rev-vdW-DF2 predicts that the reaction CHCCHCHCCH* + O* → CHCCHCHCC* + OH* on Mo(111) has a C-H bond length in the transition state (breaking bond) of 1.41 angstrom, a transition-state H–O distance for the bond being formed of 1.29 angstrom, a magnitude of the imaginary frequency at the transition state in the rigid-slab approximation of 1526 cm^-1, a q_ads(TS), net Bader charge of -3.60 e and a ΔE_ZPE‡ for the forward reaction of -0.09 eV.
rev-vdW-DF2 predicts that the reaction cyclo[C(C(C)(CH2))CCHC(CH2)CHCH]* + O* → cyclo[C(C(C)(CH2))CCC(CH2)CHCH]* + OH* on Ru(10-15) has a C-H bond length in the transition state (breaking bond) of 1.51 angstrom, a transition-state H–O distance for the bond being formed of 1.31 angstrom, a magnitude of the imaginary frequency at the transition state in the rigid-slab approximation of 1656 cm^-1, a q_ads(TS), net Bader charge of -2.24 e and a ΔE_ZPE‡ for the forward reaction of -0.15 eV.
rev-vdW-DF2 predicts that the reaction cyclo[CH2CH2CH2CHCHCH]* → chd* + H* on N/Ti-terminated TiN(100) (chd: 1,3-cyclohexadiene) has a C-H bond length in the transition state (breaking bond) of 1.93 angstrom, a magnitude of the imaginary frequency at the transition state in the rigid-slab approximation of 428 cm^-1, a q_ads(TS), net Bader charge of -0.56 e and a ΔE_ZPE‡ for the forward reaction of -0.15 eV.
rev-vdW-DF2 predicts that the CH3NCH* → CH3NC* + H* step on ruthenium/silicon-terminated CsCl-type RuSi(110) has a C-H bond length in the transition state (breaking bond) of 1.61 angstrom, a magnitude of the imaginary frequency at the transition state in the rigid-slab approximation of 703 cm^-1, a q_ads(TS), net Bader charge of -1.02 e and a ΔE_ZPE‡ for the forward reaction of -0.15 eV.